Simulation summary

According to GGA-PBEsol, the cesium lithium vanadium iodide Cs₂LiVI₆ (space group P3̄m1) (+3% strain applied along the [0001] axis) has a magnetic moment per atom of 0.20 μB per atom. According to r²SCAN+rVV10, the tin rhenium selenide SnReSe₄ (space group P2/m) has a magnetic moment per atom of 0.23 μB per atom.